Simulation summary

With r2SCAN+SOC, we obtain for LaBC [I4mm] a DOS within ~0.2 eV of EF of 0.410 states/eV per atom and a mean magnitude of the group velocity on the Fermi surface of 2.346 10⁵ m/s.

Calculations on a neutral S-on-Se antisite (next to 2 Pd and 1 Se) in PtPdSe2S2 [P-1] (24-atom cell) with rev-vdW-DF2 yield an average displacement of first-nearest-neighbor atoms away from the defect site of -0.039 Å and a maximum host-atom displacement of 0.062 Å.